Crystal & Space group & Functional & Result \\
\hline
cubic monostrontium ruthenate & Pm-3m & r²SCAN & ΔE_f -2.0 eV per atom \\
Na3Cr3TiS8 & R-3m & r²SCAN & average volume per atom 19 Å3/atom \\
ordered Ge0.75Si0.25O2 & P3221 & r²SCAN & electron band mass 0.47 m₀ \\
BaGaAl & P4/nmm & r²SCAN & number of 5p electrons per barium atom in filled states 5.9; DOS-weighted average of E − E_F over occupied Ba 5p states -14.15 eV; number of 4s electrons per gallium atom in filled states 1.3; DOS-weighted average of E − E_F over occupied Ga 4s states -5.92 eV; number of 4p electrons per gallium atom in filled states 2.8; DOS-weighted average of E − E_F over occupied Ga 4p states -2.22 eV \\